Simulation summary

| crystal | symmetry | system | theory | computed minimum direct band gap [eV] |
|---|---|---|---|---|
| KMgAs(11-20) | P63mc | 6.7 Å thin film | HSE06@PBE | 1.346 |
| indium antimonide | - | (110) surface slab, ~12 Å thick, outermost Sb replaced by P | GGA-PBEsol | 0.249 |